r2SCAN+rVV10 run on amorphous HfO2 surface with an OH density of 6.7 nm⁻², reaction O-H* + HfCp(OMe)3 → O-Hf(C5H5)(OMe)2* + MeOH (HfCp(OMe)3 = (cyclopentadienyl)trimethoxohafnium) at a full inhibitor layer of (dimethylamino)trimethylsilane (bound by SiMe3(NMe2) + H* → SiC3H9* + C2H7N; 2.5 per nm²), less one molecule per cell,, 1.19 nm² cell (remark: not checked against measurements; one patch of a glass that a learned potential made) finished: energy of the transition state with respect to the separated reactants = -0.77 eV, Ea from the adsorbed state = 0.86 eV, ΔE‡ shift of the TS level by the inhibitor (inhibited − uninhibited, best site on each) = 1.23 eV, ΔE, separated reactants → separated products = -0.26 eV